Compound	System	Theory	Remark	¹⁷O quadrupolar coupling constant C_Q [MHz]	Electric-field-gradient (EFG) asymmetry η
a-InGaZnO4 at a low density of 4.75 g/cm³	O atom (of a hydroxyl; neighbours Ga at 1.88 Å (which has 3 O), In at 2.21 Å (6 O); H at 0.964 Å; 0.96 Å from the defect) at an O vacancy holding two H (charge +2; as one H on metal and a hydroxyl; the missing O was bonded to 1 In, 1 Ga and 1 Zn; nearest metals Ga at 1.8 Å, In at 2.1 Å, Zn at 2.6 Å, Ga at 3.1 Å and Zn at 3.8 Å)	LAK on r2SCAN geometries	such values missed their lab check; a learned potential made the glass; the sign means little, as η is near 1	-7.31	0.97